Calculated properties

compound; symmetry; theory; rms group velocity of electrons at the Fermi energy [10⁵ m/s]; largest plasma frequency divided by the smallest
Zr₂PdN; Cmcm; DFT-r2SCAN; 3.28; 1.29